Within LAK on r²SCAN geometries, an O atom (bonded to 4 In; 3.51 Å from the defect) at an O vacancy with one H 4.1 Å away (charge -1; as H on metal; the missing O was bonded to 2 In and 2 Zn; the metals nearest to the vacant site are Zn at 1.6 Å, In at 1.8 Å, In at 2.5 Å, In at 3.1 Å and Zn at 3.3 Å) in a-InZnO (In:Zn = 1:1) (remark: such values missed their lab check; a learned potential made the glass; metals trap two of the electrons, and in HSE06 such forms are almost never as stable as charge +1) is found to have a NQCC C_Q for ¹⁷O of 2.28 MHz.

Palladium in an interstitial position (Pd_i) in ordered Hf0.5Zr0.5O2 [P-1, no. 2] (atomically ordered alloy) was studied in DD-RSH-CAM, where its minimum Pd–O interatomic distance in charge state +4 equals 1.93 Å, its minimum Pd–O interatomic distance in charge state +3 equals 1.95 Å, its minimum Pd–O interatomic distance in charge state +2 equals 1.97 Å, its minimum Pd–O interatomic distance in charge state +1 equals 2.11 Å, its minimum Pd–O interatomic distance in charge state 0 equals 2.09 Å and its minimum Pd–O interatomic distance in charge state -2 equals 2.13 Å.